First-principles data

At the HSE06 level, the Ni_{i} defect in monoclinic HfO2 (charge +3, spin 1/2, about C1 symmetry, nucleus: Ni with 4 O at 1.83 Å and 2 Hf at 2.56 to 2.61 Å, part of the defect and with the most spin) (remark: transition-metal guests' couplings missed their lab check; much of the isotropic part may be the PAW potential's error; the orbital term is left out, and may be large) shows a ⁶¹Ni principal hyperfine coupling constant of smallest magnitude of -38.8 MHz, an intermediate-magnitude principal value of the ⁶¹Ni hyperfine tensor of -57.5 MHz, a largest-magnitude principal value of the ⁶¹Ni hyperfine tensor of -251 MHz and a core-polarization component of the isotropic ⁶¹Ni HFCC of 91.4 MHz. According to HSE06, the Ni_{Ga} defect in wurtzite GaN (P63mc, No. 186) (charge 0, spin 3/2, about C3v symmetry, nucleus: Ni with 4 N at 1.94 to 1.95 Å, part of the defect and with the most spin) (remark: transition-metal guests' couplings missed their lab check; much of the isotropic part may be the PAW potential's error; the orbital term is left out, and may be large) has a ⁶¹Ni principal hyperfine coupling constant of smallest magnitude of 61.0 MHz, an intermediate-magnitude principal value of the ⁶¹Ni hyperfine tensor of 61.0 MHz, a largest-magnitude principal value of the ⁶¹Ni hyperfine tensor of 63.4 MHz and a core-polarization component of the isotropic ⁶¹Ni HFCC of 60.1 MHz. At the HSE06 level, interstitial Ni in 4H-SiC (P63mc) (4H polytype, charge +2, spin 1, about C3v symmetry, nucleus: Ni with 6 C at 2.08 to 2.26 Å and 6 Si at 2.15 to 2.56 Å, part of the defect and with the most spin) (remark: transition-metal guests' couplings missed their lab check; much of the isotropic part may be the PAW potential's error; the orbital term is left out, and may be large) shows a ⁶¹Ni principal hyperfine coupling constant of smallest magnitude of 58.0 MHz, an intermediate-magnitude principal value of the ⁶¹Ni hyperfine tensor of 58.0 MHz, a largest-magnitude principal value of the ⁶¹Ni hyperfine tensor of 60.5 MHz and a core-polarization component of the isotropic ⁶¹Ni HFCC of 60.6 MHz.